Computed values

Formula	Space group	System	Theory	Remark	Result
Si-N cleavage reaction in the SiN_x wet etch by aqueous H3PO4 (model cluster Si(NH2)3-NH2)	-	6 additional explicit water molecules, 1 M etchant, associative mechanism	ωB97M-V/SMD//B3LYP-D4	this method missed its lab check	ΔG of the reactant complex vs. separated reactants (25 °C) -19.3 kJ/mol; relative Gibbs energy of TS1 (Si-O bond forming and H transfer, 25 °C, separated reactants taken as zero) 1.4 kJ/mol; ΔG(INT) vs. separated reactants (adduct, 25 °C) -83.2 kJ/mol; G_rel(TS2) at 25 °C (Si–N bond rupture, isolated reactants = 0) -42.5 kJ/mol; free energy of the product complex with respect to the isolated reactants at 25 °C -108.9 kJ/mol
Mg at the (310)[001] Σ5 STGB of bcc W	-	substitutional at W site, 6.3 solute atoms/nm²	PBEsol + Landauer transport	the same calculation in r2SCAN missed its lab check on pure metals' clean boundaries; the solute changed the boundary's structure; may not be converged	RA_doped − RA_clean 1.26 fΩ m²; RA product 2.28 fΩ m²; mean reflection coefficient for electrons 68.5 %; Landauer conductance per unit area 0.2998 ×10¹⁵ S/m²
rhombohedral LiNbO3	R3c	strontium incorporated on the lithium sublattice, each chemical potential set to the energy per atom of the pure element	r2SCAN with HSE06 band edges	not checked against measurements	formation energy (E_F = E_g/2) -1.67 eV; lowest-formation-energy charge state at midgap 1 e
monoclinic HfO2	P21/c	Be on Hf's site, charge -1, spin 1/2, about C1 symmetry, nucleus: Hf with 7 O at 2.02 to 2.34 Å, 2.11 Å from the atom with the most spin	DD-PBE0 on HSE06 geometries	this charge is never the stable one; the isotropic part lacks core polarization	¹⁷⁷Hf Fermi contact hyperfine interaction -32.4 MHz; ¹⁷⁷Hf dipolar HFC A_dip (A∥ = A_iso + 2A_dip) 1.13 MHz
SiH3Cl adsorbed on Si-terminated C54-TiSi2(111) precovered with 3.9 (Cp) per nm²	-	slab cell with a surface area of 1.82 nm²	r2SCAN+rVV10//rev-vdW-DF2	the same calculation in rev-vdW-DF2 missed its lab check on clean surfaces; the layer has a lower arrangement that the search missed	adsorption energy ΔE_ads (exothermic negative) -0.42 eV
amorphous ZrO2 on amorphous Al2O3	-	O atom (bonded to 4 Zr at 2.19 to 2.36 Å; 4.5 Å from the defect's centre; 5.4 Å into the amorphous ZrO2 from the other interface) at an O vacancy (charge +2; 5.6 Å into the amorphous ZrO2 from the interface) in a stack	PBEsol ΔSCF on HSE06 geometries	atoms' shifts narrowly missed their lab check; one small model of the interface; includes a wider rearrangement of the stack	ΔE_B(O 1s) relative to the same atom in the defect-free system 0.28 eV; initial-state O 1s binding energy shift relative to the same atom in the defect-free structure 0.23 eV; final-state (screening) contribution to the O 1s binding energy shift relative to the same atom in the defect-free structure 0.05 eV
N diffusion along the coincidence interface of Rh(111) with O-terminated α-quartz SiO2(0001)	-	matched at 13:4 surface cells, rotated by 13.9°, SiO2 strained by -1.5% and -1.5%	r2SCAN	this method missed its lab check; an idealized interface; some host atoms leave their sites in the lowest form	segregation energy relative to the most stable site in bulk Rh (negative = favourable) -1.10 eV
the reaction SiH3CH3* → CH3* + SiH3* on Si-terminated TaSi2(10-12) precovered with 11.8 Si per nm²	-	1.53 nm² cell	rev-vdW-DF2	this method missed its lab check on clean surfaces' barriers; the clean surface's value is doubtful	transition-state energy relative to that on the clean surface, both referenced to the gas phase 0.78 eV
amorphous gallium-zinc oxide (1:5 Ga:Zn)	-	Ga atom (bonded to 4 O; 3.45 Å from the defect) at interstitial H (charge -1; as a hydroxyl; nearest metals Zn at 2.2 Å, Zn at 2.3 Å, Zn at 2.3 Å, Zn at 2.4 Å and Zn at 2.5 Å)	HSE06 on r2SCAN geometries	such values missed their lab check; a learned potential made the glass; it may ionize in a larger cell; metals trap two of the electrons, and in HSE06 such forms are almost never as stable as charge +1	NQCC C_Q for Ga-71 -18.9 MHz
RhSi	Pnma	lanthanum incorporated on the silicon sublattice, chemical potentials bounded by the elemental phases or spontaneous vacancy formation, competing compounds not considered	RPBE on r2SCAN geometries	not checked against measurements; may not be converged with the cell's size	solution energy of La under Rh-rich conditions, relative to bulk La 1.23 eV; solution energy of La under Si-rich conditions, relative to bulk La 2.81 eV
Mo3Si	Pm-3n	He trapped at a vacancy of Si, He with 2 Mo and 4 Si neighbors, one Mo having left its site to become an antisite on the Si sublattice	r2SCAN	not checked against measurements	vacancy trapping energy of interstitial helium neglecting zero-point energy (positive when trapping is favorable) 3.24 eV; ZPE-corrected binding energy of interstitial helium to the vacancy (positive for attraction) 3.24 eV
antipolar orthorhombic (Pbca) Hf0.75Zr0.25O2 with Ca on 6.25% of the cation sites and compensating vacancies on 3.12% of the O sites	-	stress-free, one quasi-random Hf23Zr7Ca2O62 cell	r2SCAN+rVV10	-	mean Bader charge on Ca atoms 1.59 e; mean Bader charge on Hf atoms 2.72 e; mean Bader charge on Zr atoms 2.68 e; mean Bader charge on O atoms -1.36 e
in-plane Mg diffusion along the coincidence interface between Rh(111) and Si-terminated 3C-SiC(111)	-	4:3 surface unit cells, twist angle 30°, in-plane strain in SiC of 0.7% and 0.7%	RPBE	the same calculation in r2SCAN missed its lab check; an idealized interface	substitutional Mg energy relative to the most stable Mg site there 0.00 eV; relative energy of the substitutional Mg–vacancy pair on Rh sites, referenced to the most stable Mg state there 1.28 eV
single Au adatom at a densely packed step edge of Ta(110)	-	-	transition-state theory on PBEsol	the same calculation in r2SCAN+rVV10 missed its lab check on barriers; the prefactor is assumed, and may be tenfold off	Γ_ex per path for step descent at 25 °C 0.00028 s⁻¹; Γ_ex per path for step descent at 100 °C 0.36 s⁻¹; Γ_ex per path for step descent at 250 °C 1300 s⁻¹; Γ_ex per path for step descent at 400 °C 120000 s⁻¹
hexagonal La2O3	-	hafnium incorporated on the lanthanum sublattice neighboring a lanthanum monovacancy, charge 0, on the O site with 4 La at 2.37 to 2.45 Å, atom: O with 1 O at 1.49 Å, 1 Hf at 2.23 Å and 2 La at 2.50 to 2.58 Å, part of the defect	r2SCAN ΔSCF	such values missed their lab check	O 1s core-level binding energy shift relative to the average over O sites in the perfect crystal 3.13 eV; initial-state contribution to the O 1s core-level shift relative to the average over O sites in the perfect crystal 2.71 eV; core-hole screening component of the O 1s XPS chemical shift with respect to the mean over oxygen sites in the defect-free crystal 0.42 eV
gaseous Zr(MeCp)Me	-	name: methyl(methylcyclopentadienyl)zirconium	CCSD(T)//ωB97X-D3(BJ)	not checked against measurements; a ground state's spin is unsure	EA_adiab 0.46 eV; negative-ion vertical detachment energy 0.52 eV
α-quartz SiO2	P3221	S on O's site next to interstitial F, in its lowest form at each charge	r2SCAN	not checked against measurements	(+/0) donor level above the valence band 1.34 eV; d(E_T − E_V)/dp, +1/0 level 97 meV/GPa; pressure coefficient of the energy separation from the (+1/0) level up to the CBM -4 meV/GPa
single Ru adatom on Cu(110) with both in-plane lattice constants reduced by 1.5%	-	-	RPBE	not checked against measurements	E_a for exchange with a surface atom 0.247 eV
α-quartz GeO2	-	aluminum incorporated on the germanium sublattice neighboring silicon incorporated on the germanium sublattice, charge -1, C1 symmetry, local vibrational mode: the 9th highest of 11, in a phonon gap	r2SCAN	its lab check passed, but had no case like this	isotopic shift Δν in the harmonic approximation (³⁰Si relative to ²⁸Si at the Si atom of the defect) -1.5 cm^-1
a-SiO2 with OH:Si = 1:6 (Si36O75H6 cell)	-	one NO molecule, lowest-energy interstitial site of one cell, centre 3.19 Å from the nearest pristine host atom, shortest contact with the host N···O 2.99 Å, static configuration	r2SCAN+rVV10	the glass is a bond-switching model; the search can miss sites where the gas takes an electron or reacts	highest harmonic normal-mode frequency of the gas species with the glass network fixed 1990 cm^-1; harmonic wavenumber ν̃ of the 2nd highest guest mode in a rigid glass matrix 130 cm^-1; 3rd highest harmonic vibrational wavenumber of the guest in the rigid glass 70 cm^-1; 4th highest harmonic normal-mode frequency of the gas species with the glass network fixed 50 cm^-1; 5th highest harmonic normal-mode frequency of the gas species with the glass network fixed 50 cm^-1
alpha-Al2O3	R-3c	Ca on Al's site next to Y on Al's site, in its lowest form at each charge	DD-r2SCAN	the supercell may bias an open shell's anisotropy; not checked against measurements	formation energy sensitivity to equibiaxial tensile strain in the (001) plane for the defect with charge 0, ∂E_form/∂ε -855 meV/%; lowest slope of formation energy vs. tensile strain among defect orientations, uniaxial stress along [100], charge 0 -336 meV/%; strain sensitivity of the defect formation energy under [100] uniaxial tensile stress, signed maximum over orientations (q = 0) -278 meV/%
gas-phase dissociative electron attachment e⁻ + Co(EtCp)(OH) → Co(EtCp) + OH⁻	-	-	ωB97M-V//ωB97X-D3(BJ)	not checked against measurements	thermochemical threshold at 0 K 2.53 eV
clean (2 × 1) Si(001) surface	-	band of the torsion of SiH2 bonded to Si (mixed with the rock of SiH2 bonded to Ge and Si; Ge-Si stretch of SiH2 bonded to Ge and Si; the higher in wavenumber of 2 such; one mode per cell) at the reacting site after the step Si2H6(g) → Si2H5* + H* (at the two atoms of one dimer (bare Si and bare Ge)), 2.4 nm² per periodic cell	r2SCAN+rVV10	not checked against measurements; the product may have lower forms	out-of-plane IR intensity per cell 1.3 km/mol
hydroxylated wurtzite ZnO(0001), with 5.6 bridging OH per nm²	-	ordered monolayer of the silanetriol C12H28O3Si (O-H* + R-Si(OH)3 → O-Si(OH)2R* + H2O, R = dodecyl), surface density 3.7 molecules per nm², 2 in each cell	r2SCAN+rVV10 on rev-vdW-DF2 geometries	this kind of calculation missed its lab check; the polar slab has an unscreened field; such changes were mostly too negative; the silanes aren't cross-linked; protons moved, so the layer isn't quite the equation's product; includes a rearrangement of the surface	work function shift ΔΦ on coating (vacuum-level step, excluding band bending) 1.85 eV